Compound  Symmetry  Case  Method  Remark  Result
restructured a-Ta2O5 with OH groups after adsorption of 0.8 HCl molecules per nm²  -  removal of one surface atom as H2O(g), periodic surface cell, 1.27 nm² in area  r2SCAN+rVV10  not checked against measurements; an upper bound; one patch of a glass that a learned potential made; the starting surface has a lower form  removal energy (at the easiest site found, with any ligands taken from the surface) 1.41 eV
H at an interstitial site in amorphous In-Sn oxide (In:Sn = 9:1 at. ratio)  -  q = -1, H–In = 1.87 Å, nearest O at 2.63 Å from H  r2SCAN  a learned potential made the glass; this method's wavenumbers just missed their lab check  highest harmonic wavenumber of H 1250 cm-1; Bader charge of H -0.46 e
anatase polymorph of TiO2 doped substitutionally with 1 Zn (for Ti) and interstitially with 2 H per 16 formula units  -  lowest-energy configuration found, zero stress, space group P1, axes of the ideal anatase cell with a ≤ b  PBEsol  the same calculation in PBEsol on the r2SCAN+rVV10 structure missed its lab check  optical permittivity along a 6.58; optical permittivity along b 6.61; optical permittivity along c 5.92
Sn on Mo's site in amorphous MoN  -  mean over sites  PBEsol on r2SCAN geometries  not checked against measurements; a learned potential made the glass; only 2 sites gave a value; sites were chosen for an easy hop of the host's atom  activation energy of the vacancy hop relative to Mo's own (barrier difference less binding) -1.84 eV
reaction H2O* + O* → 2 OH* on Al/Rh-terminated RhAl(110) precovered with 6.9 Al(CH3) per nm²  -  slab area 1.01 × 10⁻¹⁴ cm² per cell  rev-vdW-DF2  this method missed its lab check on clean surfaces' barriers; the surface itself rearranges; the layer rearranges into a higher form than its reference, and a lower one may exist; an adsorbed state may be short-lived  reverse activation barrier from the separately adsorbed products 1.18 eV
amorphous In-Ga oxide (In:Ga = 1:5)  -  Ga atom (with a share of the trapped electrons; neighbours O at 1.92, 1.93, 1.97 and 2.11 Å; nearest metal Ga at 2.50 Å; 1.78 Å from the defect) at an O vacancy holding one H (charge -1; as H on metal; the missing O was bonded to 3 Ga; nearest metals Ga at 1.8 Å, Ga at 1.8 Å, Ga at 2.0 Å, Ga at 3.3 Å and Ga at 3.6 Å)  r2SCAN  such values missed their lab check; a learned potential made the glass; metals trap two of the electrons, and in HSE06 such forms are almost never as stable as charge +1  quadrupole coupling C_Q of ⁷¹Ga 23.4 MHz; field-gradient asymmetry η 0.78
amorphous In-Ga-Zn oxide (In:Ga:Zn = 3:2:1)  -  O atom (bonded to 1 In, 1 Ga and 1 Zn at 1.83 to 2.11 Å), defect-free, quenched sample 8  r2SCAN  such values missed their lab check; a learned potential made the glass; the sign means little, as η is near 1  quadrupole coupling C_Q of ¹⁷O 4.42 MHz; field-gradient asymmetry η 0.94
Si(CH3)(CHCH2)* → SiCH3* + CH2CH* on the Al/Cu-terminated η2-CuAl(001) surface, indexed with b < c < a  -  -  r2SCAN+rVV10//rev-vdW-DF2  not checked against measurements  reaction energy (each species adsorbed separately) 0.40 eV
bare Mo(110) surface  -  band of the C-C stretch of CH3 bonded to C (mixed with the rock of CH2 bonded to C and Ru; the higher in wavenumber of 2 such; one mode per cell) at the reacting site after the step Ru(dmbd)(CO)3 → Ru(dmbd)(CO)2* + CO* (dmbd = 2,3-dimethylbutadiene), computational cell 1.1 nm² in area  r2SCAN+rVV10  such values missed their lab check in r2SCAN+rVV10; the product may have lower forms  harmonic wavenumber 915 cm-1; harmonic wavenumber with D in place of H 758 cm-1
the aqueous conversion of [Cr(NH3)(H2O)5]²⁺ (octahedral, quintet) to [Cr(NH3)(H2O)4]²⁺ (square pyramidal, quintet)  -  balanced by liquid water  ωB97M-V/SMD//B3LYP-D4 with 12 explicit outer waters and a learned potential's vibrations  not checked against measurements; unsure by about 10 kJ/mol  standard Gibbs energy change at 25 °C 8.0 kJ/mol
amorphous Hf2Si2O5N2  -  reaction Hf-O + NH3 → Hf-NH2 + H-O of one molecule with one Hf-O bond, at one 1.89 Å bond picked as typical, with the attacked Hf bonded to 3 O and 2 N, and the leaving O to 1 Si and 1 Hf at an angle of 157° to the bond  r2SCAN+rVV10  this method missed its lab check on reaction energies; a learned potential made the glass; the search is unsure in glasses with a metal; the attacked bond doesn't fully break  reaction energy (from the free gas and the empty glass, negative if favourable) 1.09 eV
gas-phase ligand-exchange reaction NiCl2 + GeH4 → NiHCl + GeH3Cl  -  -  ωB97X-D3(BJ)  -  reaction entropy at 298 K and 1 bar 30.4 J/(mol K); zero-point contribution to the reaction enthalpy -3.6 kJ/mol
rhombohedral perovskite AlLaO3  -  silicon interstitial migration, path: the lowest for long-range travel, charge +4  r2SCAN  rough, as the host's stress is far from linear; depends on the cell's size; a rival form or path lies close; it may have changed its form; not checked against measurements  migration barrier at +1% strain under uniaxial stress along [100] in the most favourable orientation 1.174 eV
cubic InP  F-43m  indium-site sodium, charge -1, spin 1/2, about C3v symmetry, nucleus: Na with 4 P at 2.66 to 2.79 Å, part of the defect, 2.79 Å from the atom with the most spin  DD-PBE0 on HSE06 geometries  -  quadrupole coupling eQVzz/h of ²³Na 2.34 MHz; net spin on the atom (in its Voronoi cell) 0.049 electrons
α-cristobalite SiO2(101) slab bearing 4.9 single silanols (≡Si-OH) per square nanometer of surface  -  gain peak (mostly the antisymmetric C-H stretch of CH3 bonded to Al) in the infrared difference spectrum (after less before, reacting groups only, field normal to the surface, 20 cm-1 line width) of the step Hf-O-H* + AlMe3 → Hf-O-AlMe2* + CH4 (earlier: HfCl4 binds at O-H and loses Cl as HCl, then H2O replaces the grafted group's Cl with OH, releasing HCl (three times)), computational cell 1.6 nm² in area  r2SCAN+rVV10  such values missed their lab check in r2SCAN+rVV10; the product may have lower forms  harmonic wavenumber 3075 cm-1
the aqueous oxidation of the Si-Si bond of Si(SiH3)3-SiH3 (a cluster model of silicon) by H2SO5  -  3 further explicit waters, etchant at 1 mol/L, its parts already together, one-step oxidation  r2SCAN-D4/SMD//B3LYP-D4  this method missed its lab check; another saddle is lower in this method  Gibbs energy barrier at 25 °C (largest rise from the reactants or any minimum reached first) 92.7 kJ/mol; log10 of the Eyring rate per bond in s⁻¹ (25 °C, 1 mol/L of preassociated etchant) -3.5
planar-constrained hexagonal h-AlN with 16.7% of the cations replaced by Zn and 16.7% by Zr  -  in-plane cell vectors of the wurtzite phase's (0001) plane scaled by +3% biaxial strain, one special quasi-random Al32Zn8Zr8N48 cell  PBEsol  not checked against measurements  energy relative to the wurtzite film 119.9 meV per formula unit
Sc_Si defect 3.5 Å beneath the Ni-terminated (100) surface of δ-Ni2Si  -  unit cell with b < a < c  rev-vdW-DF2  this method missed its lab check on pure metals; the clean slab may be magnetic  substitution energy (Sc taken from solid Sc, Si returned to solid Si) 0.78 eV
argutite (GeO2)  -  germanium-site arsenic paired with interstitial hydrogen, defect charge +1, electron spin 1/2, point symmetry ~C1  DD-PBE0 on HSE06 geometries  this charge is never the stable one  net spin on all the As atoms 0.32 electrons; net spin on all the Ge atoms 0.05 electrons; net spin on all the H atoms 0.00 electrons; net spin on all the O atoms 0.63 electrons
baddeleyite-type HfO2  -  hafnium-site strontium paired with an oxygen-site vacancy, charge +1, spin 1/2, on the O site with 3 Hf at a mean 2.08 Å, about C1 symmetry, nucleus: O with 3 Hf at 2.04 to 2.20 Å, 2.97 Å from the atom with the most spin  r2SCAN on HSE06 geometries  this charge is never the stable one  quadrupole coupling eQVzz/h of ¹⁷O 1.17 MHz; net spin on the atom (in its Voronoi cell) 0.025 electrons
wurtzite ZnO  -  zinc-site silver paired with oxygen-site fluorine, charge +1, spin 1/2, about Cs symmetry, nucleus: O with 4 Zn at 1.94 to 2.04 Å, 3.04 Å from the atom with the most spin  r2SCAN on HSE06 geometries  in a test radical the isotropic part was over 25% off the all-electron value  isotropic ¹⁷O hyperfine coupling a -11.5 MHz; axial ¹⁷O hyperfine coupling b (A∥ = a + 2b) -2.24 MHz
otherwise H-passivated InN(0001) slab with the 2×2 N-adatom structure  -  reaction OH* + H* → H2O(g) (recombinative desorption) at an adatom and the nearest rest atom (N-H and In-OH), slab model with a 1.30 nm² lateral cell  HSE06-D3(BJ)//r2SCAN+rVV10  r2SCAN+rVV10 missed its lab check on barriers; a structure isn't fully relaxed; no saddle was found  activation barrier 3.20 eV
BH2OC(CH3)(CHC(CH3)(O))* → acac* + BH2* on Rh(211)  -  acac: acetylacetonate  optB88-vdW//rev-vdW-DF2  the same calculation in rev-vdW-DF2 missed its lab check; a lower, chelated state may have been missed  activation barrier from the adsorbed reactant 0.96 eV
amorphous phase of In-Ga-Zn-O with 1:4:1 cation stoichiometry  -  O atom (bonded to 3 Ga at 1.80 to 1.93 Å), melt-quench model no. 7, without defects  r2SCAN  such values missed their lab check; a learned potential made the glass  quadrupole coupling C_Q of ¹⁷O 5.38 MHz; field-gradient asymmetry η 0.38